First-principles data

RuSbSc (Pnma, #62) / DFT (r2SCAN) / theoretical band-gap energy 0.00 eV
Ag3Au2Ga (Pmm2, #25) / DFT (r2SCAN) / principal component of the electric field gradient at the gallium site 1.84 ×10²¹ V/m² / η of the EFG at Ga 0.17 / modulus of the gallium nuclear quadrupole coupling e²Qq/h 7.61 MHz / frequency of the uppermost Ga NQR line 3.82 MHz
B7Li3O12 (P-1, #2) / DFT (r2SCAN) / elastic stiffness C44 20.6 GPa / elastic stiffness C55 34.5 GPa / elastic stiffness C66 78.8 GPa / elastic stiffness C14 -12.9 GPa / elastic stiffness C15 8.6 GPa / elastic stiffness C16 -20.4 GPa
Ag3PdSr2 (Pmm2, #25) / DFT (r2SCAN) / L* value 80 / CIELAB a* (+ red, − green) -1 / CIE 1976 b* coordinate 8 / C* (CIELAB color) 8
Mg4P6Rh7 (Im-3m, #229) / DFT (r2SCAN) / unscreened Drude plasma energy 2.45 eV / energy of the lowest-lying plasmon 20.35 eV / αs (opaque sample) 48 % / daylight transmittance of a 10 nm film 20 % / average imaginary part of the interband relative permittivity (800–2500 nm) 21
HfPd4SnZn2 (P4/mmm, #123) / DFT (r2SCAN) / plasma energy 5.31 eV / r.m.s. Fermi speed 5.96 ×10⁵ m/s / ρ0 × λ 11.8 ×10⁻¹⁶ Ω m² / minimum plasma energy ħω_p 4.53 eV / maximum plasma energy ħω_p 5.66 eV / ρλ product along the best axis 10.7 ×10⁻¹⁶ Ω m²
Ga2InZn3 (C2/m, #12) / DFT (r2SCAN) / width of the hyperbolic region 0.00 eV / average imaginary part of the interband relative permittivity (800–2500 nm) 87
C6H10O5 (C2, #5) / r2SCAN+rVV10 / elastic stiffness C44 7.2 GPa / elastic stiffness C55 2.8 GPa / elastic stiffness C66 9.8 GPa / elastic stiffness C15 -0.2 GPa / elastic stiffness C25 -0.7 GPa / elastic stiffness C35 -5.3 GPa
AgCo3Pd2Se8 (R3m) / DFT (r2SCAN) / average imaginary part of the interband relative permittivity (800–2500 nm) 22
CaIr2Ti2 (I4/mmm, #139) / DFT (r2SCAN) / 3d-projected electron count per Ti site in the occupied bands 2.9 / normalized first moment of the occupied Ti 3d projected density of states about EF -2.34 eV / 5d-projected electron count per Ir site in the occupied bands 8.1 / normalized first moment of the occupied Ir 5d projected density of states about EF -3.22 eV
Ba2MgPt4Ge3 (P-4m2) / DFT (r2SCAN) / average volume per atom 21.2 Å^3/atom
NbSbV2 (P42/mmc, #131) / DFT (r2SCAN) / magnitude of the spin contribution to the vanadium magnetic moment in the presence of SOC 0.68 Bohr magnetons
EuNa5NbP4 (Cc, #9) / r2SCAN shifted to the HSE06 gap / static index of refraction (electronic only) 2.57 / electronic dielectric constant 6.61 / refractive index at 589 nm 2.79 / Δn (long-wavelength limit) 0.266 / birefringence at a wavelength of 589 nm 0.328 / threshold energy for direct absorption of 1 per micrometer 1.49 eV
AgBiSe2 (R-3m, #166) / r2SCAN+rVV10 shifted to the HSE06 gap / theoretical absorption edge offset above Eg 0.52 eV / threshold energy for direct absorption of 10 per micrometer 2.43 eV / 589 nm absorption coefficient due to k-conserving transitions 0.00 per μm / ideal PCE at 0.5 μm absorber thickness (direct transitions only) 13.3 %
Ni3PtSi4 (Pmm2, #25) / DFT (r2SCAN) (remark: metallic, and in good metals electrons carry most of the heat) / ratio of bulk to shear moduli (K/G) 2.33 / longitudinal sound velocity 5.96 km/s / transverse speed of sound 3.12 km/s / average sound velocity 3.49 km/s / θD 451 K / κ_min 1.3 W/(m K)
Pt5Sn5Ta4 (I-4, #82) / hybrid DFT (HSE06) / theoretical band-gap energy 1.45 eV
Fe10O9F11 (Pm) / r2SCAN+U / average volume of iron atoms by Bader partitioning 7.9 Å^3 / average volume of oxygen atoms by Bader partitioning 13.2 Å^3 / average volume of fluorine atoms by Bader partitioning 12.3 Å^3
Ba2ZnGe3 (Fmmm) / DFT (r2SCAN) / nearest-neighbour Zn–Ge distance 2.44 Å / nearest-neighbour Ba–Ge distance 3.51 Å
ThPtAs (P3m1) / DFT (r2SCAN) / unscreened Drude plasma energy 3.52 eV / minimum unscreened plasma energy over polarizations 2.89 eV / energy of the lowest-lying plasmon 0.98 eV / interband absorption edge 0.97 eV / transparency window width above the plasmon energy 0.00 eV / αs (opaque sample) 54 %
C11H23FeN2SSi2 (P-1, #2) / r2SCAN+rVV10 / hull distance 138 meV atom⁻¹ / E_coh per atom 4.34 eV/atom / mass density 1.41 g cm⁻³
La2NiCu5 (Cmcm) / DFT (r2SCAN) / principal component of the electric field gradient at the nickel site 5.75 ×10²¹ V/m² / η of the EFG at Ni 0.58 / modulus of the nickel nuclear quadrupole coupling e²Qq/h 22.5 MHz / frequency of the uppermost Ni NQR line 11.9 MHz
Cr2Ni9Pd (P4/mmm, #123) / DFT (r2SCAN) / principal component of the electric field gradient at the chromium site 0.15 ×10²¹ V/m² / η of the EFG at Cr 0.00 / modulus of the chromium nuclear quadrupole coupling e²Qq/h 0.531 MHz / frequency of the uppermost Cr NQR line 0.266 MHz / principal component of the electric field gradient at the palladium site -0.51 ×10²¹ V/m² / η of the EFG at Pd 0.00
As2BaZn (Cmcm, #63) / hybrid DFT (HSE06) / theoretical band-gap energy 0.00 eV
ordered Ba0.6Sr0.2Ca0.2 (Cmcm, #63) / DFT (r2SCAN) (remark: metallic, and in good metals electrons carry most of the heat) / ratio of bulk to shear moduli (K/G) 1.89 / longitudinal sound velocity 2.32 km/s / transverse speed of sound 1.29 km/s / average sound velocity 1.44 km/s / θD 110 K / κ_min 0.18 W/(m K)